{"compound": "MgHfNi4", "space_group": "F-43m, cubic", "method": "DFT-PBEsol", "B_0 [GPa]": 174}
{"compound": "NbCo4Al", "space_group": "F-43m, cubic", "method": "DFT-PBEsol", "B_0 [GPa]": 241}
{"compound": "KCdInCl6", "space_group": "P312, trigonal", "system": "constrained to the RbCdInCl6 lattice", "method": "DFT (r2SCAN)", "B_0 [GPa]": 12}
{"compound": "LiCd2AlSe4", "space_group": "I-4, tetragonal", "method": "DFT (r2SCAN)", "B_0 [GPa]": 46}
{"compound": "Mg2GaSbN4", "space_group": "Pmc21", "method": "PET-MAD-S 1.6 (machine-learned potential)", "B_0 [GPa]": 132}
{"compound": "Cd3Hg2S4Te", "space_group": "Imm2, orthorhombic", "method": "PET-OMat-S (machine-learned potential)", "B_0 [GPa]": 47}
{"compound": "La3Si4Sn2", "space_group": "C2/m, monoclinic", "method": "PET-OMat-S (machine-learned potential)", "B_0 [GPa]": 61}
{"compound": "La3O", "space_group": "P6322, hexagonal", "system": "constrained to the Y3O lattice", "method": "DFT-PBEsol", "B_0 [GPa]": 71}
{"compound": "Sc2AuAl", "space_group": "P4/mmm", "system": "on the lattice of Sc2AuIn", "method": "DFT-PBEsol", "B_0 [GPa]": 71}
{"compound": "Co2AgGe4", "space_group": "R-3m, rhombohedral", "method": "DFT (r2SCAN)", "B_0 [GPa]": 114}
{"compound": "Mg4ZnTe5", "space_group": "R3m, rhombohedral", "method": "PET-OMAD-S (machine-learned potential)", "B_0 [GPa]": 36}
{"compound": "La2AlSi2", "space_group": "Immm, orthorhombic", "system": "constrained to the Sc2AlSi2 lattice", "method": "MACE-MPA-0 (machine-learned potential)", "B_0 [GPa]": 220}